Calculations on the gas-phase reaction AlH(CH3)2 + N2H4 → Al(NH2NH)(CH3)2 + H2 with transition-state theory with Eckart tunneling on ωB97M-V//ωB97X-D3(BJ) (remark: this method missed its lab check on rates) yield a decadic logarithm of the reaction rate constant in cm³ per molecule per second at 100 °C in the high-pressure limit of -14.9, a decadic logarithm of the reaction rate constant in cm³ per molecule per second at 200 °C in the high-pressure limit of -14.7, a decadic logarithm of the reaction rate constant in cm³ per molecule per second at 300 °C in the high-pressure limit of -14.6 and a decadic logarithm of the reaction rate constant in cm³ per molecule per second at 400 °C in the high-pressure limit of -14.4.
Calculations on H on O's site in α-NbO2 [I41/a] (on the 16f site with 3 Nb neighbours at a mean 2.04 Å) with DD-RSH-CAM (remark: may be too shallow; a charge may not be stable; this method missed its lab check) yield a transition level ε(1+/0) measured from the VBM of 1.12 eV, a transition level ε(1+/0) measured down from the CBM of 0.41 eV, a transition level ε(0/1-) measured from the VBM of 1.32 eV and a transition level ε(0/1-) measured down from the CBM of 0.21 eV.
With ωB97X-D3(BJ), we obtain for gaseous Ti(NMe2)(OH) (name: (dimethylamido)(hydroxo)titanium) a distance between the titanium and nitrogen atoms of 1.909 angstrom, a distance between the titanium and oxygen atoms of 1.830 angstrom and an angle N-Ti-O of 141 deg.
Calculations on the gas-phase negative-ion formation process MoI + e⁻ → I⁻ + Mo with PBE0-D3(BJ)//ωB97X-D3(BJ) (remark: not checked against measurements) yield a reaction threshold energy from thermochemistry at 0 K of -0.37 eV.